DFT results

Compound, Space group, Method, Result
MgCd2O3, Cmc21, r2SCAN, single-crystal elastic constant C11 158 GPa; single-crystal elastic constant C12 107 GPa; single-crystal elastic constant C13 93.8 GPa; single-crystal elastic constant C22 157 GPa; single-crystal elastic constant C23 94.6 GPa; single-crystal elastic constant C33 117 GPa
MgHfIn₂, #123, r2SCAN, d_NN(Hf–In) 3.09 Å; d_NN(Mg–In) 3.09 Å
AgMnF₆, #2, r2SCAN + SOC, μ_orb of Ag (spins ∥ [0.46 0.43 1]) 0.058 μ_B; μ_orb of Mn (spins ∥ [0.46 0.43 1]) -0.017 μ_B; μ_orb of Ag (spins ∥ [1 0.53 −0.97]) 0.068 μ_B; μ_orb of Mn (spins ∥ [1 0.53 −0.97]) -0.018 μ_B
Tl₂USnTe₄, #10, HSE06, calculated band gap E_g 0.8 eV
Sr₂Au₄AlGe₃, #115, r2SCAN, C_abs/V of a small sphere in water (400–700 nm) 22 μm²/μm³; C_abs/V of a small sphere in water (700–1350 nm) 6.5 μm²/μm³
FeNi₁₄Rh, #38, r2SCAN, partial DOS of Fe 3d states at E_F per eV and Fe atom 0.42; partial DOS of Ni 3d states at E_F per eV and Ni atom 0.99; partial DOS of Rh 4d states at E_F per eV and Rh atom 0.58
Fe₄Ni₅, #71, r2SCAN, mean Bader charge on iron atoms 0.30 e; mean Bader charge on nickel atoms -0.24 e
NbSeSCl₂, #2, r2SCAN+rVV10, formation enthalpy -1.2 eV per atom